Calculated properties

At the r²SCAN level, NiCo2B (Pnma, no. 62) shows an energy of formation of -0.14 eV/atom.
At the r²SCAN+rVV10 level, MnCu4C2S2 (P1) shows an energy of formation of -0.24 eV/atom.
At the r²SCAN+U level, ScCoCuF7 (P21/c, no. 14) shows an energy of formation of -2.95 eV/atom.
At the r²SCAN level, AlTi2Ho (Pbcm, no. 57) shows an energy of formation of -0.25 eV/atom.
According to r²SCAN+rVV10, ScZn3AgSe5 (R3m, no. 160) has an energy of formation of -1.00 eV/atom.
At the r²SCAN level, Nb3Hf5 (Pmmn, no. 59) shows an energy of formation of 0.04 eV/atom.
According to r²SCAN, RuSi2 (P4/mmm, no. 123) has an energy of formation of -0.41 eV/atom. Experiment gives RuSi2 (phase not stated) a formation enthalpy of -16 kcal/mol (298 K).
At the r²SCAN level, MoY2O5 (C2/m, no. 12) shows an energy of formation of -3.25 eV/atom.
According to r²SCAN, Nb2InSn (P-6m2) has an energy of formation of 0.01 eV/atom.
At the r²SCAN level, MoZnS4 (I-4, no. 82) shows an energy of formation of -0.53 eV/atom.
At the r²SCAN level, HfLaO (Pbcm, no. 57) shows an energy of formation of -2.02 eV/atom.
At the r²SCAN level, Au6AlSi (Fm-3m) shows an energy of formation of 0.06 eV/atom.